First-principles data

Rb₂YScS₄ (space group #164) | PET-OMat-S (machine-learned potential) | formation energy per atom: -1.8 eV per atom
germanium ditelluride (space group #136) | DFT (r2SCAN) | computed band-gap energy: 0.0 eV; vs experimental value: GeTe2 (phase not stated): optical gap = 0.7 eV (film, crystallised by annealing at 200 C, 100 nm thick, Tauc plot)
SrAuPtSi₂ (space group #119) | DFT (r2SCAN) | V/N: 19 A^3/atom
RuCu₂Al₃ (space group #123) | DFT-PBEsol | elastic modulus C33: 227.3 GPa | elastic modulus C44: 108.8 GPa | ħω_p (directional average): 5.511 eV | Drude ħω_p (ab-plane component): 6.007 eV | ħω_p,c: 4.354 eV | orientation-averaged ρλ product: 15.16 10⁻¹⁶ Ω m²
ScHfP₂ (space group #123) | hybrid DFT (HSE06) | bulk modulus K: 131 GPa
Ba₂AuCu (space group #225) | AM05 | Poisson's ratio (Hill): 0.297 | speed of sound (longitudinal, polycrystalline): 2.586 km s⁻¹ | isotropic aggregate VS: 1.391 km s⁻¹ | Debye temperature ΘD from the average sound velocity: 149.2 K
BaCu₂GeS₄ (space group #152) | DFT (r2SCAN) | lowest optical-branch frequency at the BZ center (negative for an imaginary mode): 48.51 cm-1 | average high-frequency dielectric constant: 7.027 | directionally averaged long-wavelength refractive index: 2.651
HfZr₂Ni (space group #123) | DFT-PBEsol | formation energy per atom: -0.2 eV per atom
CsK2I3 (space group P-3m1) | PET-OMat-S (machine-learned potential) | bulk modulus K: 10 GPa
ZnInAlSeTe₃ (space group #1) | hybrid DFT (HSE06) (remark: without LO-TO splitting) | highest-frequency Γ mode without LO–TO splitting: 337 cm-1
AgAsO₃ (space group #12) | DFT-PBEsol (remark: doubtful: the gap is so narrow that the bands may be inverted) | reciprocal of the direction-averaged inverse hole effective mass: 0.625 m_0
KAu₂ (space group #74) | hybrid DFT (HSE06) (remark: without LO-TO splitting) | highest-frequency Γ mode without LO–TO splitting: 138 cm-1
Nb5Pd (space group Cmmm), -2% biaxial strain in the (010) plane | optPBE-vdW | computed band-gap energy: 0.0 eV
ordered In₀.₅Al₀.₅Bi (space group #115) | PBEsol+D3(BJ)-ATM+SOC | lowest optical-branch frequency at the BZ center (negative for an imaginary mode): 16.45 cm-1
LaTeSe₂O (space group #129) | SevenNet-l3i5 (machine-learned potential) | formation energy per atom: -1.6 eV per atom
HgZn3S2Se2 (space group Pm), +2% uniaxial strain along [100] | MACE-MPA-0 (machine-learned potential) | lowest optical-branch frequency at the BZ center (negative for an imaginary mode): 32.06 cm-1